DFT results

Formula & Space group & Case & Functional & Remark & Result \\
\hline
Ru5 Si1 & P2/m & - & r²SCAN & - & volume 13.4 Å³ per atom \\
Al3 Cu3 Nb1 Ta1 & P4mm & under biaxial strain of -1.5% in the (001) plane & HSEsol & - & electronic DOS in a window of about ±0.2 eV centered on the Fermi energy 0.324 states/eV per atom; strain energy per atom 5.210 meV/atom; ⟨σ$_{∥}$⟩ (tension positive) -3.951 GPa \\
Pd2CuAu & P4/mmm & - & PET-OMat-S (machine-learned potential) & - & volume 15.1 Å³ per atom \\
Mo1 Ta2 W1 & Fm-3m & - & MS2 & - & volume 16.4 Å³ per atom \\
TiAl3-type Pd3In & I4/mmm & +1% biaxial strain in the (110) plane & PBEsol & - & theoretical band gap 0.00 eV \\
Al1 Au2 Sn1 Sr1 & Imm2 & - & PET-OMat-S (machine-learned potential) & - & volume 23.8 Å³ per atom \\
Al3 As1 N1 P1 & P3m1 & - & r²SCAN & - & lowest zone-center optical phonon frequency (negative if imaginary) 86.34 cm-1 \\
Se2 Sn1 Zn1 & P6$_{3}$mc & - & r2SCAN+rVV10 & without LO-TO splitting & ω$_{max}$(Γ) 232 cm-1 \\